α-quartz silica (P3221, trigonal), Cr dopant on a Si site, charge -2, spin 2, about C2 symmetry, nucleus: O with 2 Si at 1.60 to 1.61 Å, 3.57 Å from the atom with the most spin, mean of 4 alike; r²SCAN on HSE06 geometries (remark: in a test radical the isotropic part was over 25% off the all-electron value); isotropic ¹⁷O hyperfine coupling a -0.87 MHz; axial ¹⁷O hyperfine coupling b (A∥ = a + 2b) -0.28 MHz
monoclinic hafnia (P21/c, monoclinic), Si–vacancy complex (Si_Hf–V_O), charge +1, spin 1/2, on the O site with 3 Hf at a mean 2.08 Å, about C1 symmetry, nucleus: O with 3 Hf at 2.04 to 2.11 Å, 3.53 Å from the atom with the most spin; DD-PBE0 on HSE06 geometries (remark: this charge is never the stable one); isotropic ¹⁷O hyperfine coupling a -13.6 MHz; axial ¹⁷O hyperfine coupling b (A∥ = a + 2b) -3.96 MHz; quadrupole coupling eQVzz/h of ¹⁷O 0.72 MHz; net spin on the atom (in its Voronoi cell) 0.056 electrons